According to GGA-PBE, a (010)-oriented marcasite-type ruthenium ditelluride surface (space group Pnnm, no. 58) (12.8 Å thick film) has a CBM depth below vacuum of 4.5 eV. At the r²SCAN level, a freestanding sheet of tin zinc oxide Sn5ZnO6 (space group Pm, no. 6) (number of layers: 2) (remark: doubtful) shows a CBM depth below vacuum of 3.0 eV. At the TPSS level, a freestanding sheet of SnSb2Te4 (space group R-3m, no. 166) (number of layers: 2) shows a CBM depth below vacuum of 4.2 eV. According to GGA-PBE, a sheet of Ge4SSe2Te has a CBM depth below vacuum of 3.4 eV.